HSE06 hybrid DFT run on O_i near the m-HfO2(001)/a-SiO2 interface, 5.1 Å into the monoclinic HfO2 from interface 2, bonded to 3 Hf + 1 O at charge +2, bonded to 3 Hf at charge -2 (remark: one site in one model; a metastable level; the defect moves or rebonds away from this site; this method missed its lab check) finished: (+1/0) charge transition level above the VBM of monoclinic HfO2 = 0.81 eV, energy of the monoclinic HfO2 CBM above the (+1/0) defect transition level = 4.87 eV, +1/0 CTL referenced to the VBM of amorphous SiO2 = 1.37 eV, EC − Et (+1/0, a-SiO2) = 6.10 eV, (0/-1) charge transition level above the VBM of monoclinic HfO2 = 2.11 eV, energy of the monoclinic HfO2 CBM above the (0/-1) defect transition level = 3.57 eV